Computed values

r2SCAN + defect scattering theory predicts that the O–vacancy complex (O_i–V_Al) in Al2Ti intermetallic (space group Cmmm, #65) (vacant Al 2b position, lattice parameter a < b) (remark: not checked against measurements) has an average residual resistivity per at.% over crystal directions, dilute limit of 31.7 μΩ cm per at.%, a Δρ0,a/c in the dilute limit of 21.1 μΩ cm per at.%, a dilute-limit defect resistivity per at.% for current along b of 29.4 μΩ cm per at.% and a residual resistivity increase per at.% of defects along [001], dilute limit of 44.6 μΩ cm per at.%.